DFT results

compound, functional, remark, result
orthorhombic BiVO4(010) on trigonal La2O3(01-11), r2SCAN+rVV10 with HSE06 band edges, -, valence offset (film less substrate) -0.652 eV; conduction offset (film less substrate) -2.38 eV
La3Ti on amorphous ZrO2, r2SCAN, a learned potential made the glass; this method failed a lab check: effective work function on HfO₂, effective work function 3.57 eV
XeF3(010)/NbFeSb(110), r2SCAN+rVV10, -, work of separation 3.90 J/m²; shortest distance across 1.88 Å; interface dipole 3.02 eV
a-Al2O3 covered by Zr3Ru, r2SCAN, a learned potential made the glass, work function of the parted electrode 3.26 eV; unrelaxed work of separation 3.34 J/m²
Y2Ti2O7(100) on Zn3Mo2O9(10-2), r2SCAN+rVV10 with HSE06 band edges, -, valence offset (film less substrate) 0.0694 eV; conduction offset (film less substrate) 0.166 eV
RbTmS2(10-14)/AlN(11-20), r2SCAN+rVV10, -, work of separation 0.884 J/m²; shortest distance across 2.29 Å; interface dipole -1.09 eV
Pnma Ru2Si(010) on Fm-3m Cs2ZrCl6(110), r2SCAN+rVV10, this method failed a lab check: work of separation, work of separation 0.311 J/m²
P6/mmm NdGa2(0001) on Cmcm NaAlF4(010), r2SCAN+rVV10, this method failed a lab check: work of separation, work of separation 0.390 J/m²
Ni(100)/LaRu2(100), r2SCAN+rVV10, -, work of separation 3.77 J/m²; shortest distance across 2.44 Å; contact potential 1.37 eV
PdCoO2(0001)/AlN(11-20), r2SCAN+rVV10, -, shortest distance across 2.08 Å; interface dipole -0.247 eV
"CaI2(0001) on AgScSe2(10-10), coincidence cell 2", r2SCAN+rVV10 with HSE06 band edges, -, valence offset (film less substrate) -1.27 eV; conduction offset (film less substrate) 1.66 eV
SrPd2(110)/CuBSe2(101), r2SCAN+rVV10 with HSE06 band edges, this method failed a lab check: a barrier's change between two metals on one substrate, electron barrier 1.49 eV; hole barrier 0.852 eV
Fm-3m Au(111) on P63/mmc SrAgP(0001), r2SCAN+rVV10 with HSE06 band edges, this method failed a lab check: a barrier's change between two metals on one substrate, electron barrier 1.01 eV; hole barrier -0.0716 eV
GeH/In2Se3-up heterobilayer, r2SCAN+rVV10 with HSE06 band edges, "unreliable, as it has next to no gap", electron barrier from the lower sheet into the upper 1.73 eV
LuS(100)/Ga2Se3(010), r2SCAN+rVV10 with HSE06 band edges, this method failed a lab check: a barrier's change between two metals on one substrate, electron barrier 0.332 eV; hole barrier 1.72 eV
K2MgH4(001)/Ge(100), r2SCAN+rVV10, -, work of separation 0.967 J/m²; shortest distance across 1.84 Å; interface dipole -4.07 eV
LiGa(111)/Zn2SiO4(21-31), r2SCAN+rVV10 with HSE06 band edges, this method failed a lab check: a barrier's change between two metals on one substrate, electron barrier 1.18 eV; hole barrier 3.67 eV
"body-centered cubic W(110)/AgGaTe2(101), coincidence cell 2", r2SCAN+rVV10, -, shortest distance across 2.56 Å; interface dipole 0.0252 eV
MoSi2N4/arsenene heterobilayer, r2SCAN+rVV10, -, binding energy 15.2 meV/Å²; spacing 3.53 Å; interface dipole -0.166 eV
"MgBr2(0001)/GaAs(110), coincidence cell 3", r2SCAN+rVV10, -, work of separation 0.163 J/m²; shortest distance across 3.59 Å; interface dipole -0.0806 eV
2H delafossite copper aluminum dioxide, an optimally tuned hybrid (PBE-based), -, tuned share of exact exchange at short range 26.9 %; spread of the Wannier function that it's tuned on 0.71 Å²
monolayer MoSe2 on Cu(111), r2SCAN+rVV10, -, unrelaxed work of separation 0.913 J/m²; spacing 2.49 Å; work function of the contact 4.96 eV; change of vacuum level on adding the sheet -0.573 eV
Au(111)/As2Te3(100), r2SCAN+rVV10, this method failed a lab check: work of separation, work of separation 0.699 J/m²
Re(0001) deposited on rutile-type MgF2(110), r2SCAN+rVV10 with HSE06 band edges, -, electron barrier 3.08 eV